{"formula": "Cu2AlBSe4", "sg": "I-4", "case": "Ni(B) defect, substitution level 1/4", "xc": "DFT-PBEsol", "remark": "doubtful: the moment doesn't fit the electron count, so bands are partly filled on this k-mesh", "total spin moment per cell [Bohr magnetons]": 1.593, "max. atomic spin moment ms [Bohr magnetons]": 0.682}
{"formula": "SrTcO3", "sg": "C2/m", "case": "Bi(Tc) defect, substitution level 1/6", "xc": "hybrid DFT (HSE06)", "remark": "doubtful: two programs disagree under PBEsol", "calculated energy separation between the highest filled and lowest empty states [eV]": 1.603, "total spin moment per cell [Bohr magnetons]": 0.000, "max. atomic spin moment ms [Bohr magnetons]": 0.240}
{"formula": "YRhBC", "sg": "P4/nmm", "case": "Si(C) defect, substitution level 1/8", "xc": "DFT-PBEsol", "density of states N(E) averaged over approximately EF ± 0.4 eV [states/eV per atom]": 0.338}
{"formula": "YSi₃", "sg": "I4/mmm, No. 139", "case": "manganese at the yttrium position (17-fold site), 1 in 8", "xc": "AM05", "remark": "doubtful: it includes the strain energy of another functional's geometry", "energy of substitution [eV]": 3.27}
{"formula": "ZrGe", "sg": "Cmcm", "case": "Ge(i)× defect, periodic cell with 24 atoms", "xc": "DFT-PBEsol", "density of states N(E) averaged over approximately EF ± 0.4 eV [states/eV per atom]": 0.379}
{"formula": "La2MnPd3Sb4", "sg": "C222", "case": "In(Sb) defect (site 2 of 3), substitution level 1/12", "xc": "v2-sregTM", "remark": "not the ground state", "density of states N(E) averaged over approximately EF ± 0.4 eV [states/eV per atom]": 0.514, "near-EF spin polarization [%]": -27.72, "total spin moment per cell [Bohr magnetons]": 11.97, "max. atomic spin moment ms [Bohr magnetons]": 3.643}
{"formula": "In4Ga3P2As5", "sg": "R3m", "xc": "hybrid DFT (HSE06)", "calculated largest energy gap near the Fermi level [eV]": 0.492, "calculated energy separation between the highest filled and lowest empty states [eV]": 0.492}
{"formula": "ordered Cd0.2Hg0.2Zn0.6Te", "sg": "Cm", "case": "Hg(i)× defect, 30-atom supercell, referenced to the pure elements", "xc": "DFT-PBEsol", "defect formation enthalpy ΔHf [eV]": 1.51}